DFT results

Calculations on a substitutional Y atom in diamond (C) (neutral, 1 unpaired electron) with r²SCAN yield a distance from Y to C (the 2 nearest C) of 1.94 Å and a distance from Y to C (the 3rd to 4th nearest C) of 2.03 Å.